Simulation summary

According to PBEsol, CdIn2SiP4 in I-42m (remark: doubtful) has an εs of 14.
At the PBEsol level, Ti2Ge2O7 in C2/m shows a density of 4.500 g/cm3, a mean nearest-neighbour (NN) spacing of 1.826 Å, a unit-cell edge length a of 6.194 Å, a unit-cell edge length b of 8.199 Å, a c lattice constant of 5.221 Å and a ∠(a, c) of the conventional cell of 100.7 degrees.
According to r²SCAN, MnCo2Sn3 in Cmmm has a magnetic moment of 0.8 μB per atom.
At the DD-PBE0 level, Ag2TlBiCl6 in R3 (+3% biaxial strain in the (0001) plane) shows a calculated minimum direct band gap of 4.909 eV.
At the vdW-DF-cx level, TaPtSe3Te in Cm (-1.2% biaxial strain in the (100) plane) (remark: doubtful: the average over energy may be far from the value at the Fermi level itself, and can even change the other way) shows an average DOS within approximately ±0.2 eV of the Fermi level of 0.579 states/eV per atom.
At the LDA level, Mg4BiSbAs2O12 in Amm2 shows a hole eff. mass (directional harmonic avg.) of 3.087 m_e.
According to r²SCAN, Y2Co3Al in R-3m has a volume per atom of 16 Å³ per atom.
According to PBEsol, Pd4Ag3Au in R-3m has an average DOS within approximately ±0.4 eV of the Fermi level of 0.582 states/eV per atom, a G_VRH of 55.85 GPa, an E_Hill of 150.8 GPa, an elastic constant C11 of 261.5 GPa, an elastic constant C12 of 126.7 GPa and an elastic constant C13 of 114.7 GPa.
According to PBEsol, K2ScBiTe4 in P2/m (remark: doubtful) has a hole eff. mass (directional harmonic avg.) of 0.439 m_e.
According to r²SCAN, Zr3SiO8 in I-42m (remark: doubtful: two programs disagree under PBEsol) has a directionally averaged lattice thermal conductivity κL at 300 K of 4.030 W/m·K, a basal-plane (⊥ c) lattice thermal conductivity at T = 300 K of 4.348 W/m·K, a lattice contribution to the c-axis thermal conductivity at 300 K of 3.395 W/m·K and an average lattice thermal conductivity of the isotopically pure crystal at 300 K of 4.049 W/m·K.
According to PET-OMat-S (machine-learned potential), YNi2Al in P4/mmm (remark: without LO-TO splitting) has a top zone-centre optical mode of 282 cm-1.
At the PBEsol level, SrCuTeF in P4/nmm (+1.2% uniaxial strain along [100]) shows an E(ε) − E(0) of 0.759 meV per atom and a uniaxial stress σ (positive in tension) of 1.014 GPa.
Measurements on HfC (Fm-3m) find a formation enthalpy of -209.6 kJ/mol. According to MS2, rock-salt hafnium(IV) carbide in Fm-3m has an E_form of -1.0 eV atom⁻¹.
According to SevenNet-0 (machine-learned potential), La3As2S in Immm has a B0 of 68 GPa.
According to r²SCAN, scandium orthotantalate in I4_1/a (remark: without LO-TO splitting) has a top zone-centre optical mode of 811 cm-1.
At the MACE-MPA-0 (machine-learned potential) level, NbNi2 in Cmcm shows a volume per atom of 13 Å³ per atom.